Simulation summary

ordered Zn0.5Cd0.5Te [No. 8] was studied in HSE06, where its mean separation ⟨d⟩ between zinc and its 4 closest neighbors equals 2.677 Å. Zn2HgAsI3 [No. 6] was studied in r²SCAN, where its mean separation ⟨d⟩ between zinc and its 4 closest neighbors equals 2.639 Å. Within r²SCAN, Zn2Hg4TeSe5 [No. 8] is found to have a mean separation ⟨d⟩ between zinc and its 4 closest neighbors of 2.504 Å. Within HSE06, HgZn2Se3 [No. 9] is found to have a mean separation ⟨d⟩ between zinc and its 4 closest neighbors of 2.477 Å. ZnCd2Ge3As6 [No. 5] was studied in r²SCAN, where its mean separation ⟨d⟩ between zinc and its 4 closest neighbors equals 2.452 Å and its mean separation ⟨d⟩ between cadmium and its 4 closest neighbors equals 2.595 Å. ordered NaMg0.5Zn0.5BN2 [No. 21] was studied in r²SCAN, where its mean separation ⟨d⟩ between zinc and its 4 closest neighbors equals 2.181 Å. Within r²SCAN, ordered ZnSiP1.5As0.5 [No. 5] is found to have a mean separation ⟨d⟩ between zinc and its 4 closest neighbors of 2.384 Å. Within HSE06, Hg2MgZn3S6 [Cm] is found to have a mean separation ⟨d⟩ between zinc and its 4 closest neighbors of 2.385 Å and a mean separation ⟨d⟩ between magnesium and its 4 closest neighbors of 2.449 Å. ordered Zn0.5Cd0.5S0.25Te0.75 [No. 5] was studied in r²SCAN, where its mean separation ⟨d⟩ between zinc and its 4 closest neighbors equals 2.578 Å and its mean separation ⟨d⟩ between cadmium and its 4 closest neighbors equals 2.765 Å. Within r²SCAN, AgZnHgI5 [No. 1] is found to have a mean separation ⟨d⟩ between zinc and its 4 closest neighbors of 2.632 Å.